## BiCuO40Pb6Ti16(210) surface (#1)
r²SCAN results
remark: may be polar
surface energy σ: 0.54 J m⁻²

## Na3BiO3 (I-43m), (310) surface
r²SCAN results
surface energy σ: 0.40 J m⁻²

## Ba3SnO (P63/mmc), (20-21) surface
r2SCAN+rVV10 results
surface energy σ: 0.71 J m⁻²

## Co2PSi(010) surface (#12), nonmagnetic calculation
r²SCAN results
surface energy σ: 1.76 J m⁻²

## N3O2TaTi2(041) surface (#63)
r²SCAN results
surface energy σ: 1.18 J m⁻²

## LaNi2Al3 (P6/mmm), (20-21) surface, no spin
r²SCAN results
surface energy σ: 1.50 J m⁻²

## Ac2Ce2O7(111) surface (#227)
r2SCAN+rVV10 results
remark: may be polar
surface energy σ: 1.38 J m⁻²

## CaO2 (C2/c), (10-1) surface
r²SCAN results
surface energy σ: 0.58 J m⁻²

## Ba6F26Mg7(011) surface (#71)
r2SCAN+rVV10 results
surface energy σ: 0.84 J m⁻²

## Mg3Ni5Pt(0001) surface (#166)
r²SCAN results
surface energy σ: 1.68 J m⁻²

## B4MgO10Tl2(10-2) surface (#14)
r²SCAN results
surface energy σ: 0.96 J m⁻²

## Ba7Nb4O24RbSc4(110) surface (#215)
r²SCAN results
surface energy σ: 1.37 J m⁻²

## PPtSc(30-32) surface (#189)
r²SCAN results
surface energy σ: 1.20 J m⁻²

## As2Ni4Zr(110) surface (#136)
r²SCAN results
surface energy σ: 1.63 J m⁻²

## P2SnZn(10-10) surface (#157)
r2SCAN+rVV10 results
surface energy σ: 0.72 J m⁻²

## AlC2NSi2(130) surface (#36)
r²SCAN results
surface energy σ: 2.51 J m⁻²

## AgInS4Si(211) surface (#82)
r²SCAN results
remark: may be polar
surface energy σ: 0.45 J m⁻²

## cubic NbO3Sr(210) surface
r2SCAN+rVV10 results
surface energy σ: 1.61 J m⁻²

## Ge2Si(310) surface (#139)
r²SCAN results
surface energy σ: 1.04 J m⁻²

## BOsTa(111) surface (#62)
r²SCAN results
surface energy σ: 2.57 J m⁻²

## Nb29O31Ta(120) surface (#75)
r²SCAN results
surface energy σ: 1.67 J m⁻²

## NaO2Tl(10-17) surface (#166)
r²SCAN results
surface energy σ: 0.70 J m⁻²

## N4WY2(112) surface (#62)
r²SCAN results
surface energy σ: 1.58 J m⁻²

## CuO3Sr2(001) surface (#71)
r2SCAN+U results
surface energy σ: 0.69 J m⁻²